Computed values

r²SCAN run on LiVN2 (space group Pna2_1) finished: energy above hull (E_hull) = 0.0 meV atom⁻¹, E_coh = 4.97 eV/atom, crystallographic density Dx = 3.19 g/cm3
r²SCAN run on La3FeAu (space group C2/m) finished: cell volume per atom = 29 Å³/atom